Simulation summary

r2SCAN meta-GGA run on wurtzite GaN [P6_3mc, hexagonal], Be interstitial next to Zn incorporated on the Ga sublattice, charge +1, Cs symmetry, local vibrational mode: the 5th highest of 7, in a phonon gap (remark: its lab check passed, but had no case like this) finished: harmonic wavenumber shift Δν for ¹⁵N-for-¹⁴N substitution at one nitrogen atom 1.75 Å from the defect's beryllium = -3.0 cm⁻¹
r2SCAN meta-GGA run on 4H-SiC [P6_3mc, hexagonal], O interstitial next to B incorporated on the Si sublattice, 4H polytype, charge 0, C1 but nearly Cs symmetry, local vibrational mode: the 2nd highest of 3 finished: Δω_harm (¹¹B→¹⁰B at defect B) = 25.7 cm⁻¹
r2SCAN meta-GGA run on zinc-blende GaAs [F-43m], Mg on Ga's site next to N on As's site, charge -1, C3v symmetry, local vibrational mode: the highest of 3, 2-fold degenerate finished: isotopic shift in harmonic frequency on replacing the defect's ¹⁴N with ¹⁵N = -15.4 cm⁻¹
r2SCAN meta-GGA run on bixbyite In2O3, W incorporated on the In sublattice next to N incorporated on the O sublattice, charge +2, C1 symmetry, local vibrational mode: the 2nd highest of 6, mostly of atoms other than the defect's N (remark: its lab check passed, but had no case like this) finished: isotopic shift in harmonic frequency on replacing the defect's ¹⁴N with ¹⁵N = -1.2 cm⁻¹
r2SCAN meta-GGA run on sinoite (Si2N2O), N-on-O antisite defect next to C incorporated on the N sublattice, charge +2, C1 symmetry, local vibrational mode: the highest of 2, mainly a stretch of N-C (remark: its lab check passed, but had no case like this) finished: isotopic shift in harmonic frequency on replacing the defect's ¹⁴N with ¹⁵N = -19.7 cm⁻¹, harmonic isotopic shift Δν relative to ¹²C on ¹³C labeling of the defect's C atom = -30.6 cm⁻¹, isotopic shift Δν in the harmonic approximation (³⁰Si relative to ²⁸Si at a site 1.77 Å from the N of the defect) = -0.9 cm⁻¹
r2SCAN meta-GGA run on rocksalt MgO, N incorporated on the O sublattice next to N incorporated on the O sublattice, charge +2, D2h symmetry, local vibrational mode: the highest of 2, mainly a stretch of N-N (remark: its lab check passed, but had no case like this) finished: ¹⁴N → ¹⁵N isotope shift of the harmonic frequency with both defect N atoms substituted = -44.5 cm⁻¹
r2SCAN meta-GGA run on cubic Y2O3, H interstitial next to Si incorporated on the Y sublattice, charge +2, C1 symmetry, local vibrational mode: the 3rd highest of 7, a bend or wag of H across its bond to O finished: H→D isotope shift of the defect's harmonic vibrational frequency = -241.4 cm⁻¹, ν(H)/ν(D) (harmonic, H → D at the defect) = 1.362, Δω_harm (¹⁶O → ¹⁸O at an O site 0.99 Å from the defect H) = -1.9 cm⁻¹
r2SCAN meta-GGA run on 2H-AlN, N interstitial next to Y incorporated on the Al sublattice, charge -1, Cs symmetry, local vibrational mode: the 2nd highest of 2, mainly a stretch of Al-N (remark: may lie within the host's longitudinal optical band) finished: isotopic shift in harmonic frequency on replacing the defect's ¹⁴N with ¹⁵N = -10.0 cm⁻¹, harmonic mode shift Δν on ¹⁵N labelling of one ¹⁴N site 1.49 Å away from the defect N = -10.0 cm⁻¹